* monoclinic HfO₂(1̄11) after fluorination to a coverage of 18.3 F/nm², one impact of a neutral 35 eV Ar atom, incident along the normal, on a line that passes 1.14 Å from F 1.0 Å above the top and 1.30 Å from Hf 0.5 Å below the top, slab at 0 K, at the moment of the greatest force on the projectile: PBEsol on r²SCAN geometries (remark: not checked against measurements; one trajectory, not a mean) potential energy (relative to the slab at rest and the projectile far away) 6.86 eV
* bare (111) face of copper, reaction [C5H4N]* + Hf(MeCp)2Me(OMe) → Me* + [C5H4N]Hf(MeCp)2(OMe)* (Hf(MeCp)2Me(OMe) = methoxo(methyl)bis(methylcyclopentadienyl)hafnium) at a full inhibitor layer of pyridine (bound by pyridine → C5H4N* + ½ H2; 4.7 per nm²), less one molecule per cell,, A = 1.48 nm² per cell: rev-vdW-DF2//r²SCAN+rVV10 (remark: not checked against measurements; from a constrained structure, not a true saddle) transition-state energy (relative to the separated reactants) 1.85 eV, activation barrier (from the adsorbed state) 2.67 eV